Calculated properties

Ag6O2ClBr [P4/mmm, #123]; SevenNet-0 (machine-learned potential) (remark: without LO-TO splitting); highest-frequency Γ mode without LO–TO splitting 362 cm^-1
Y2RhZn [P4/mmm], -3% biaxial strain in the (001) plane; MACE-MPA-0 (machine-learned potential) (remark: without LO-TO splitting); highest-frequency Γ mode without LO–TO splitting 145 cm^-1
1T-hafnium(IV) selenide; PET-OMAD-S+D3(BJ) (machine-learned potential) (remark: without LO-TO splitting); highest-frequency Γ mode without LO–TO splitting 224 cm^-1
ZrPdS4 [P2/m], +1.2% biaxial strain in the (100) plane; r²SCAN+rVV10 (remark: without LO-TO splitting); highest-frequency Γ mode without LO–TO splitting 333 cm^-1